According to PBEsol, LaLuTa2O8 [C2] has a static dielectric constant of 21.8.
According to BEEF-vdW, NbNiSi [Imma] has a theoretical bandgap of 0.00 eV.